Computed values

crystal & space group & case & method & remark & surface energy γ [J/m^2] \\
\hline
Ti$_4$TaN$_4$ & I4/m & (100) facet, 6.6-Å-thick slab & HSE06 & doubtful: it includes the strain energy of another functional's geometry & 2.43 \\